First-principles data

* wurtzite GaN (space group P63mc), Ge on N's site, charge +1, spin 1, about C3v symmetry, nucleus: N with 4 Ga at 1.92 to 1.97 Å, 3.24 Å from the atom with the most spin, mean of 6 alike: PBEsol on HSE06 geometries ¹⁴N isotropic hyperfine coupling constant 5.32 MHz, ¹⁴N anisotropic hyperfine constant b (A∥ = a + 2b) 2.17 MHz, ¹⁴N nuclear quadrupole coupling constant 0.34 MHz, Voronoi spin population of the atom 0.086 electrons
* h-BN (space group P63/mmc, #194), hydrogen in an interstitial position complexed with hydrogen in an interstitial position, at the measured lattice, charge +1, spin 1/2, about Cs symmetry, nucleus: N with 3 B at 1.46 Å, 1.86 Å from the atom with the most spin: DD-PBE0 on HSE06 geometries (remark: this charge is never the stable one) ¹⁴N isotropic hyperfine coupling constant 18.1 MHz, ¹⁴N anisotropic hyperfine constant b (A∥ = a + 2b) 8.27 MHz, ¹⁴N nuclear quadrupole coupling constant 0.77 MHz, Voronoi spin population of the atom 0.148 electrons
* beta-Si3N4 (space group P63/m), Sb on N's site, charge -3, spin 1/2, on the N site with 3 Si at a mean 1.74 Å, about C1 symmetry, nucleus: N with 3 Si at 1.75 to 1.82 Å, 2.75 Å from the atom with the most spin: DD-PBE0 on HSE06 geometries (remark: this charge is never the stable one) ¹⁴N isotropic hyperfine coupling constant 24.9 MHz, ¹⁴N anisotropic hyperfine constant b (A∥ = a + 2b) 4.14 MHz, ¹⁴N nuclear quadrupole coupling constant -2.45 MHz, Voronoi spin population of the atom 0.089 electrons
* AlN, aluminum-on-nitrogen antisite defect, charge +1, spin 3/2, about C3v symmetry, nucleus: N with 4 Al at 1.88 to 1.89 Å, 2.95 Å from the atom with the most spin, mean of 3 alike: r2SCAN on HSE06 geometries (remark: in a test radical the isotropic part was over 25% off the all-electron value) ¹⁴N isotropic hyperfine coupling constant 9.92 MHz, ¹⁴N anisotropic hyperfine constant b (A∥ = a + 2b) 1.58 MHz